First-principles data

Crystal & Symmetry & Case & Method & Remark & Result \\
\hline
clean (110) surface of tungsten & - & MoOCl4 adsorbed on a full inhibitor layer of 3-hexyne (bound by hexyne → C6H9* + ½ H2; 3.4 per nm²), surface cell area 1.48 nm², p = 10 Pa & transition-state theory on optB88-vdW//r²SCAN+rVV10 & not checked against measurements; each molecule is taken to wait as the bound ion; the adsorbed precursor is ionized, so this holds only at about one per cell; with estimated vibrations & log10 of the equilibrium site occupancy (fraction of sites) by the intact molecule at 400 °C, neglecting reactions -1.3 \\
NH$_2$/NH-terminated amorphous Si$_3$N$_4$ (4.3 NH$_2$/nm², 4.3 NH/nm²) & - & RuO4 adsorbed on a full inhibitor layer of butanal (bound by butanal → C4H8O*; 0.9 per nm²), surface cell area 1.16 nm², p = 10 Pa & transition-state theory on HSE06-D3(BJ)//r²SCAN+rVV10 & not checked against measurements; one patch of a glass that a learned potential made; the slab has a lower form; with estimated vibrations & log10 of the equilibrium site occupancy (fraction of sites) by the intact molecule at 250 °C, neglecting reactions -5.2 \\
Cu_Si substitutional defect at the Σ5 (310)[001] symmetric tilt GB in NiSi$_2$ (fluorite) & - & solute replacing Si at 2.7 Å from the GB plane, coverage of 1 atom per 0.92 nm² & r2SCAN & not checked against measurements & ΔE$_{seg}$ from a substitutional site in bulk NiSi$_2$ (negative = attractive) 0.65 eV \\
Al(acac)(CH$_3$) on the Rh(111) surface & - & acac: acetylacetonate & optB88-vdW//rev-vdW-DF2 & the same calculation in rev-vdW-DF2 missed its lab check & formation energy taking Al(s), CH$_4$(g), H$_2$O(g) and H$_2$(g) as the reference states 1.47 eV \\
SiGe & F-43m & recoiling Ge atom, bonded to 4 Si, 144-atom cell at 0 K, kicked about 3° off [111], 68° from pointing at a bonded neighbour, on a line that passes 2.1 Å from the Si atom 4.1 Å ahead & r²SCAN molecular dynamics & not checked against measurements & threshold displacement energy for any permanent damage 12.5 eV; threshold displacement energy for Frenkel pair formation (not necessarily involving the struck atom) 12.5 eV \\
bare TiN(100) & - & reaction RuO4 → RuO3* + O* at a full inhibitor layer of pivalic acid (bound by tBuCOOH → C5H9O2* + ½ H2; 3.9 per nm²), 1.78 nm² cell, gas at 10 Pa & transition-state theory on optB88-vdW//r²SCAN+rVV10 & not checked against measurements; each molecule is taken to wait as the bound ion; from a constrained structure, not a true saddle; the reference layer relaxed to a lower form; the top may be a constrained point on the way into the layer; with estimated vibrations & log10 of the reverse rate constant in s⁻¹ at 250 °C -19.3; log10 of the reactive sticking probability at 250 °C -9.5 \\
β-gallium oxide & - & Ti replacing Ga complexed with an O self-interstitial ($\mathrm{Ti_{Ga}}$–$\mathrm{O_{i}}$), ground-state configuration in each charge state & HSE06 & not checked against measurements & minimum principal component of the elastic dipole tensor, charge state +1, Fermi level at the valence band maximum (positive for expansion) 6.5 eV; intermediate principal value of the force dipole tensor (elastic dipole, positive for dilation of the crystal) in the +1 charge state, E$_F$ at the valence band top 8.9 eV; maximum eigenvalue of the elastic dipole tensor P$_{ij}$ for q = +1 and E$_F$ = E$_{VBM}$ (positive = expansive) 12.1 eV \\
MoO$_2$Cl$_2$ on Mo(111) & - & - & rev-vdW-DF2 & this method missed its lab check; some starts fell apart, so it may be short-lived & surface binding energy of the adsorbate, E$_b$ (negative if bound) -6.17 eV; formation energy taking Mo(s), HCl(g), H$_2$O(g) and H$_2$(g) as the reference states -6.67 eV \\